First-principles data

We ran DD-r2SCANH with spin-orbit coupling on IrPSe in Pca2<sub>1</sub> and found that its E<sub>g</sub>^dir − E<sub>g</sub> (DD-r2SCANH) is 0.85 eV.

When Si<sub>3</sub>O<sub>4</sub>Br<sub>2</sub>Cl<sub>2</sub> in I4<sub>1</sub> is calculated with DD-r2SCANH with spin-orbit coupling, the E<sub>g</sub>^dir − E<sub>g</sub> (DD-r2SCANH) is 0.04 eV.

We ran DD-r2SCANH with spin-orbit coupling on CsTlTiO<sub>3</sub> in Cmcm and found that its E<sub>g</sub>^dir − E<sub>g</sub> (DD-r2SCANH) is 0.33 eV.

We ran DD-r2SCANH on BeBO<sub>2</sub>F in Pna2<sub>1</sub> and found that its E<sub>g</sub>^dir − E<sub>g</sub> (DD-r2SCANH) is 0.00 eV.

When Ba<sub>2</sub>CuO<sub>2</sub>Cl in R-3m is calculated with DD-r2SCANH with spin-orbit coupling, the E<sub>g</sub>^dir − E<sub>g</sub> (DD-r2SCANH) is 0.00 eV.

We ran DD-r2SCANH with spin-orbit coupling on cubic arsenic trioxide and found that its E<sub>g</sub>^dir − E<sub>g</sub> (DD-r2SCANH) is 0.07 eV.

When Rb<sub>2</sub>GeS<sub>3</sub> in C2/m is calculated with DD-r2SCANH with spin-orbit coupling, the E<sub>g</sub>^dir − E<sub>g</sub> (DD-r2SCANH) is 0.09 eV.

When zabuyelite (lithium carbonate) is calculated with DD-r2SCANH, the E<sub>g</sub>^dir − E<sub>g</sub> (DD-r2SCANH) is 0.14 eV.

When RbAuSe in Cmcm is calculated with DD-r2SCANH with spin-orbit coupling, the E<sub>g</sub>^dir − E<sub>g</sub> (DD-r2SCANH) is 0.33 eV.

When scandium aluminate perovskite is calculated with DD-r2SCANH, the E<sub>g</sub>^dir − E<sub>g</sub> (DD-r2SCANH) is 0.17 eV.

When Ca<sub>2</sub>RhNbO<sub>6</sub> in P2<sub>1</sub>/c is calculated with DD-r2SCANH with spin-orbit coupling, the E<sub>g</sub>^dir − E<sub>g</sub> (DD-r2SCANH) is 0.00 eV.

When beryllium metaphosphate in I-42d is calculated with DD-r2SCANH, the E<sub>g</sub>^dir − E<sub>g</sub> (DD-r2SCANH) is 0.00 eV.

When TlPbPS<sub>4</sub> in Pnma is calculated with DD-r2SCANH with spin-orbit coupling, the E<sub>g</sub>^dir − E<sub>g</sub> (DD-r2SCANH) is 0.01 eV.

We ran DD-r2SCANH with spin-orbit coupling on Sr4PbCeO8 in P2/m, No. 10 and found that its E<sub>g</sub>^dir − E<sub>g</sub> (DD-r2SCANH) is 0.22 eV.

We ran DD-r2SCANH on NaSi<sub>2</sub>O<sub>4</sub>(OH) in P1 and found that its E<sub>g</sub>^dir − E<sub>g</sub> (DD-r2SCANH) is 0.04 eV.

We ran DD-r2SCANH with spin-orbit coupling on KSnI3 in Pnma and found that its E<sub>g</sub>^dir − E<sub>g</sub> (DD-r2SCANH) is 0.00 eV.

We ran DD-r2SCANH with spin-orbit coupling on NaBaAlF<sub>6</sub> in P4<sub>2</sub>/mmc and found that its E<sub>g</sub>^dir − E<sub>g</sub> (DD-r2SCANH) is 0.00 eV.

We ran DD-r2SCANH on Si3O5(OH)2 in C2 and found that its E<sub>g</sub>^dir − E<sub>g</sub> (DD-r2SCANH) is 0.06 eV.

We ran DD-r2SCANH on MgSO4 in P3121 and found that its E<sub>g</sub>^dir − E<sub>g</sub> (DD-r2SCANH) is 0.05 eV.

When SrPa<sub>2</sub>O<sub>6</sub> in Immm is calculated with DD-r2SCANH with spin-orbit coupling, the E<sub>g</sub>^dir − E<sub>g</sub> (DD-r2SCANH) is 0.06 eV.

When Li<sub>4</sub>Mg<sub>3</sub>O<sub>5</sub> in R-3m is calculated with DD-r2SCANH, the E<sub>g</sub>^dir − E<sub>g</sub> (DD-r2SCANH) is 0.00 eV.

We ran DD-r2SCANH with spin-orbit coupling on cesium nonachlorodibismuthate in P-3m1 and found that its E<sub>g</sub>^dir − E<sub>g</sub> (DD-r2SCANH) is 0.15 eV.

We ran DD-r2SCANH with spin-orbit coupling on Rb<sub>3</sub>ZnP<sub>2</sub>H in Cm and found that its E<sub>g</sub>^dir − E<sub>g</sub> (DD-r2SCANH) is 0.45 eV.

We ran DD-r2SCANH with spin-orbit coupling on LaAgOTe in P4/nmm and found that its E<sub>g</sub>^dir − E<sub>g</sub> (DD-r2SCANH) is 0.07 eV.

We ran DD-r2SCANH with spin-orbit coupling on Rb<sub>2</sub>TaOF<sub>5</sub> in I4 and found that its E<sub>g</sub>^dir − E<sub>g</sub> (DD-r2SCANH) is 0.00 eV.

We ran DD-r2SCANH with spin-orbit coupling on Lu<sub>4</sub>B<sub>2</sub>O<sub>9</sub> in P2<sub>1</sub>/m and found that its E<sub>g</sub>^dir − E<sub>g</sub> (DD-r2SCANH) is 0.13 eV.

When CuBS<sub>2</sub> in Pca2<sub>1</sub> is calculated with DD-r2SCANH with spin-orbit coupling, the E<sub>g</sub>^dir − E<sub>g</sub> (DD-r2SCANH) is 0.00 eV.

We ran DD-r2SCANH on lithium calcium silicate in I-42m and found that its E<sub>g</sub>^dir − E<sub>g</sub> (DD-r2SCANH) is 0.50 eV.

We ran DD-r2SCANH with spin-orbit coupling on silver permanganate in Cmcm and found that its E<sub>g</sub>^dir − E<sub>g</sub> (DD-r2SCANH) is 0.00 eV.

We ran DD-r2SCANH with spin-orbit coupling on BaAlBO4 in P63 and found that its E<sub>g</sub>^dir − E<sub>g</sub> (DD-r2SCANH) is 0.10 eV.

When BaZn<sub>2</sub>F<sub>6</sub> in P6<sub>3</sub>/mcm is calculated with DD-r2SCANH with spin-orbit coupling, the E<sub>g</sub>^dir − E<sub>g</sub> (DD-r2SCANH) is 0.12 eV.

We ran DD-r2SCANH with spin-orbit coupling on barite-type barium tetrafluoroberyllate and found that its E<sub>g</sub>^dir − E<sub>g</sub> (DD-r2SCANH) is 0.00 eV.